Computed values

1. TiNiSi2 (P4/mmm), V substituting for Ti, 1 in 8: DFT-PBE density of states within about 0.4 eV of the Fermi energy 0.532 states/eV per atom
2. ordered PbS0.5Se0.5(11-20) slab (R-3m, no. 166), 8.5 Å film: hybrid DFT (HSE06) conduction band minimum below the vacuum level 3.24 eV